Calculated properties

tetragonal LaRhGa (P4/nmm, tetragonal) was studied in r2SCAN, where its lattice constant a equals 4.334 Å and its lattice constant c equals 7.190 Å.
Within r2SCAN, tetragonal In4GeS3 (I4/mmm, tetragonal) is found to have a lattice constant a of 5.620 Å, a lattice constant c of 11.21 Å, a density of 5.892 g/cm³, a mean distance to the nearest neighbour of 2.792 Å and a shortest distance between two atoms of 2.774 Å.
1T'-WTe2 (P21/m) was studied in r2SCAN+D3(BJ), where its lattice constant a equals 6.270 Å, its lattice constant b equals 3.501 Å, its lattice constant c equals 14.26 Å, its density equals 9.317 g/cm³, its mean distance to the nearest neighbour equals 2.742 Å and its β of the conventional cell equals 90.49 °. Experiment gives WTe2 (orthorhombic, Pmn21) a density of 9.51 g/cm³.
Within HSE06, tetragonal NaBeSb (P4/nmm, tetragonal) is found to have a lattice constant a of 4.187 Å, a lattice constant c of 7.285 Å, a density of 3.997 g/cm³, a mean distance to the nearest neighbour of 2.753 Å and a mean distance from Na to its 9 nearest neighbours of 3.228 Å. Measurements on NaBeSb (Ni2In type, P63/mmc) find a density of 3.71 g/cm³ (directly measured density).
Germanium at the cobalt position in orthorhombic CuCoGaO4 (Imma, orthorhombic) (site fraction 1/4) was studied in r2SCAN (remark: not the ground state), where its lattice constant a equals 5.785 Å, its lattice constant b equals 5.873 Å, its lattice constant c equals 8.419 Å, its mean distance from the doped site to its 4 nearest neighbours equals 1.782 Å and its change in volume per atom equals 0.528 %.
Aluminum at the tin position in triclinic ordered Sn0.2Ge0.4Si0.4 (P-1, triclinic) (site fraction 1/6) was studied in r2SCAN, where its lattice constant a equals 4.039 Å, its lattice constant b equals 5.734 Å, its lattice constant c equals 10.71 Å, its mean distance from the doped site to its 4 nearest neighbours equals 2.495 Å and its change in volume per atom equals -1.217 %.
orthorhombic InGa5P6 (Pmm2, orthorhombic) was studied in PBEsol, where its lattice constant a equals 3.891 Å, its lattice constant b equals 11.70 Å and its lattice constant c equals 5.503 Å.
tetragonal RuRhNi2Al4 (P4/mmm, tetragonal) was studied in r2SCAN, where its lattice constant a equals 4.147 Å and its lattice constant c equals 5.836 Å.